Calculated properties

## hafnium titanium nitride (HfTi4N5) (C2/m, monoclinic), neutral V_N defect (next to 6 Ti), 30-site supercell
rev-vdW-DF2 results
electronic DOS in a window of about ±0.4 eV centered on the Fermi energy: 0.437 states/eV per atom

## matlockite-type BaFI (P4/nmm), (100) surface, 4.6 Å film
HSE06@PBE results
EA: 2.04 eV

## ruthenium nickel silicide (RuNiSi4) (C2/m, monoclinic), (1 0 0) face, 6.2 Å thick layer
DFT (PBE) results
electronic DOS in a window of about ±0.2 eV centered on the Fermi energy: 0.450 states/eV per atom

## GaAl4As3Sb2 (Cm, monoclinic), neutral Sb_Al defect (site 1 of 4), relative to the pure elements, supercell of 30 atoms
PBE+D4 results
remark: doubtful: it includes the strain energy of another functional's geometry
formation enthalpy: 1.90 eV

## FeCoO4, V substituting for Fe in a sheet, 1 in 6
DFT (LDA) results
electronic DOS in a window of about ±0.4 eV centered on the Fermi energy: 0.661 states/eV per atom
spin polarization ratio near the Fermi energy: -59.45 %
total spin magnetic moment of the cell: 14.87 μB
largest local magnetic moment (spin contribution): 1.725 μB

## MgAg (R-3m), neutral O interstitial, 32-atom cell, Ag-rich
DFT (LDA) results
formation enthalpy: -3.36 eV

## (1 0 0) ZrGeO4 surface (I-4m2, tetragonal), 7.7 Å thick layer
DFT (r2SCAN) results
E_vac − E_VBM: 6.99 eV

## tantalum vanadium oxide (TaVO4) (Cmmm, orthorhombic)
CHGNet 0.3.0 (machine-learned potential) results
cell volume per atom: 11.5 Å^3/atom

## Hf-Zr compound HfZr (R-3m, rhombohedral), (10-10) face, 6.4 Å thick layer
PET-MAD-S 1.6 (machine-learned potential) results
γ_surf: 1.87 J/m2

## CdI2-type MgI2
r²SCAN+D3(BJ) results
calculated lowest direct bandgap: 4.562 eV

## Ir-Rh-Al compound IrRh4Al5 (P4/m, tetragonal)
r²SCAN+rVV10 results
remark: doubtful
electronic DOS in a window of about ±0.4 eV centered on the Fermi energy: 0.254 states/eV per atom

## MnSb, (10-10) film, about 10 Å thick
DFT (r2SCAN) results
calculated E_g: 0.00 eV

## copper iodide (CuI) (P3m1, trigonal), isolated sheet, 2-layer slab
PBE+D3(BJ) results
E_vac − E_VBM: 4.72 eV
experiment: CuI (F-43m): ionisation energy 6 eV (photoemission threshold)

## indium aluminum carbide (InAl3C3) (P-6m2, hexagonal)
rSCAN results
electronic DOS in a window of about ±0.4 eV centered on the Fermi energy: 0.218 states/eV per atom

## YAl3N4 (Cm), (010) surface, 8.2 Å film
HSE06@PBE results
calculated E_g: 2.99 eV

## (0 1 0) SnGeS2 surface (Cm, monoclinic), 3.9 Å thick layer
WC results
EA: 3.65 eV

## W3MoGeSi7 (Pm), neutral Si vacancy (site 6 of 7), 24-atom cell, from the pure elements
DFT (PBEsol) results
formation enthalpy: 3.09 eV

## Nb2SeS3Br4 (Cm, monoclinic), isolated sheet, 2-layer slab
r²SCAN+rVV10 results
calculated E_g: 1.53 eV

## potassium magnesium arsenide (KMgAs) (P4/nmm, tetragonal), Al_Mg defect, 1 of 8 replaced
DFT (PBE) results
remark: doubtful
total spin magnetic moment of the cell: 0.106 μB
largest local magnetic moment (spin contribution): 0.012 μB

## ScGe2SbSe5, isolated sheet
DFT (PBEsol) results
unit cell dimension a: 3.920 angstrom
vertical distance between the top and bottom atoms: 12.96 angstrom

## tin oxide (SnO2) (P42/nmc, tetragonal)
MACE-MPA-0+D3(BJ) (machine-learned potential) results
highest Gamma-point phonon wavenumber of the calculated cell: 686.4 cm⁻¹

## lithium hafnium tungsten oxide (Li2HfWO6) (R3, rhombohedral), Pb_Li defect (3-fold site), 1 of 8 replaced
AM05 results
remark: doubtful: it includes the strain energy of another functional's geometry
energy of substitution: 3.97 eV

## gallium aluminum oxide (GaAlO3) (Cm, monoclinic), N_O defect (next to 3 Ga), doped with 5.56% nitrogen
DFT (PBE) results
total spin magnetic moment of the cell: 1 μB
largest local magnetic moment (spin contribution): 0.928 μB

## β-Sb2Te3, Cd_Sb defect (site 2 of 2), 1 of 12 replaced
DFT (PBEsol) results
energy of substitution: -0.42 eV